DFT results

With r²SCAN+U, we obtain for LaMoO4 (Cmcm) an electron effective mass m* of 2.40 m_e.

With r2SCAN, we obtain for tetragonal BaPdPb₂Sn (No. 107) a mean atomic volume of 29 Å³/atom.

Calculations on monoclinic RbKTl₂Br₄ (No. 10) with r²SCAN+rVV10 yield an energy above the ground-state hull of 24 meV per atom, a cohesive energy E_c of 2.99 eV per atom, a density of 4.80 g/cm3 and a formation energy E_f calculated with spin–orbit coupling (SOC) of -1.400 eV per atom.

With r2SCAN, we obtain for orthorhombic HfCu₂Zn₂ (No. 59) a PDOS(E_F) of hafnium 5d orbitals per eV per atom of Hf of 1.00, a PDOS(E_F) of copper 3d orbitals per eV per atom of Cu of 0.11 and a PDOS(E_F) of zinc 3d orbitals per eV per atom of Zn of 0.011.